According to DFT-HSE06, Cu2HgGeS2Te2 [Fmm2] has a volume of 24.4 Å³ per atom.
According to DFT-PBEsol, L21 Fe2GaV has a volume of 11.2 Å³ per atom.